Computed values

When a normal Hf-O bond in the near-interface region of HfSiO4 on Si(001) (1.4 Å into the amorphous HfSiO4 from interface 1, the upper (001) face of Si against HfSiO4, total charge 0, reaction: Hf-O + H2O → Hf-OH + H-O) is calculated with DFT (r2SCAN) (remark: one path at one site in one model; the bonds that change differ from those named; only H's modes are counted; not checked against measurements), the zero-point energy contribution to the forward reaction barrier for hydrogen (¹H) is -0.027 eV, the ZPE correction to the forward barrier (D) is -0.019 eV, the ZPVE correction to the reverse reaction barrier with H is -0.023 eV, the ZPE correction to the reverse activation energy (D) is -0.016 eV, the zero-point energy contribution to ΔE of reaction, with hydrogen is -0.004 eV and the change in reaction energy due to zero-point energy, deuterated is -0.003 eV.